When the (100) surface of Ag2IBr (space group P4/nmm) (8.6 Å film) is calculated with GGA-PBE, the surface energy is -0.05 J/m².
When a zinc-blende gallium phosphide(110) slab (space group F-43m, No. 216) (film thickness 15.4 Å) is calculated with GGA-PBEsol, the surface energy is 0.89 J/m². Measurements on it find a surface energy of 1.9 J/m² (zinc-blende, (110) face).
When a rutile tin dioxide(100) slab (film thickness 9.7 Å) is calculated with GGA-PBE, the surface energy is 1.06 J/m².
We ran GGA-PBE on a PtAu(11-20) slab (space group P-6m2, No. 187) (film thickness 9.7 Å) (remark: doubtful: it includes the strain energy of another functional's geometry) and found that its surface energy is 1.37 J/m².
We ran GGA-PBEsol on a VTaO4(100) slab (space group Cmmm, No. 65) (film thickness 6.6 Å) and found that its surface energy is 0.90 J/m².
When the (100) surface of In3PAsSb (space group Imm2) (8.9 Å film) is calculated with r2SCAN meta-GGA, the surface energy is 0.51 J/m².
When the (100) surface of PdAg2 (space group C2/m) (8.5 Å film) is calculated with EAM (force field), the surface energy is 1.39 J/m².
We ran DFT-LDA on a h-magnesium oxide(10-10) slab (space group P63/mmc, No. 194) (film thickness 15.1 Å) (remark: doubtful: it includes the strain energy of another functional's geometry) and found that its surface energy is 1.34 J/m². When MgO (Fm-3m) is measured, the mean surface energy is 1.04 J/m² (powder, heat of solution).
When a L21 VCo2Al(110) slab (film thickness 4.0 Å) is calculated with GGA-PBEsol, the surface energy is 2.38 J/m².
We ran MEAM (force field) on the (001) surface of Co3Cu2 (space group C2/m) (7.9 Å film) and found that its surface energy is 1.66 J/m².
We ran PET-OMAD-S (machine-learned potential) on the (010) surface of MgZnO2 (space group Cmmm) (3.9 Å film) and found that its surface energy is 3.28 J/m².
When a TiNbSi4(010) slab (space group Amm2, No. 38) (film thickness 3.5 Å) is calculated with GGA-PBE (remark: doubtful: it includes the strain energy of another functional's geometry), the surface energy is 2.04 J/m².
When a 2H-LiNbS2(11-20) slab (film thickness 5.1 Å) is calculated with GGA-PBE, the surface energy is 1.30 J/m².
We ran GGA-PBEsol on a scheelite calcium tungstate(001) slab (film thickness 5.8 Å) (remark: doubtful: it includes the strain energy of another functional's geometry) and found that its surface energy is 0.53 J/m².
We ran PET-OMAD-S (machine-learned potential) on a NiAs-type titanium monosulfide(10-10) slab (film thickness 8.3 Å) and found that its surface energy is 1.08 J/m².
When a La2PtAlSi2(100) slab (space group Imm2, No. 44) (film thickness 4.3 Å) is calculated with MACE-MPA-0 (machine-learned potential), the surface energy is 1.03 J/m².
We ran GGA-PBEsol on a Sb2SeTe2(010) slab (space group C2/m, No. 12) (film thickness 8.4 Å) and found that its surface energy is 0.37 J/m².
We ran GGA-PBE on a hcp copper(0001) slab (film thickness 6.4 Å) and found that its surface energy is 1.24 J/m². Measurements on Cu (Fm-3m) find a mean surface energy of 1.75 J/m² (in ultra high vacuum or helium).
We ran GGA-PBE on the (11-20) surface of MnCo (space group P-6m2) (7.3 Å film) (remark: doubtful: it includes the strain energy of another functional's geometry) and found that its surface energy is 2.62 J/m².
When a Cu2Sb-type manganese aluminum germanide(001) slab (film thickness 5.8 Å) is calculated with PW91 (remark: doubtful: it includes the strain energy of another functional's geometry), the surface energy is 1.18 J/m².
When a Ti2Pd3(001) slab (space group Cmcm, No. 63) (film thickness 9.1 Å) is calculated with MACE-MPA-0 (machine-learned potential), the surface energy is 1.43 J/m².
We ran GGA-PBE on the (0001) surface of layered hexagonal AlN (space group P63/mmc) (6.3 Å film) and found that its surface energy is 0.78 J/m².
When an ordered Hf0.5Ti0.5O2(100) slab (space group Pmn21, No. 31) (film thickness 5.8 Å) is calculated with GGA-PBEsol, the surface energy is 0.42 J/m².
When an ordered Sc0.75In0.25N(11-20) slab (space group R-3m, No. 166) (film thickness 6.4 Å) is calculated with GGA-PBEsol, the surface energy is 2.36 J/m².